Computed values

According to GGA-PBEsol, the band of the Si-O stretch of OH bonded to Si (3 modes per cell) at the reacting site after the step Si-O-H* + HfCl4 → Si-O-HfCl3* + HCl (earlier: SiCl4 binds at O-H and loses Cl as HCl, then H2O replaces the grafted group's Cl with OH, releasing HCl (three times)) on α-cristobalite SiO$_2$(101) surface with 4.9 single silanol groups per nm² (in-plane cell area of 1.6 nm²) (remark: such values missed their lab check in r2SCAN+rVV10; the product may have lower forms) has an intensity-weighted mean harmonic frequency of 899 1/cm.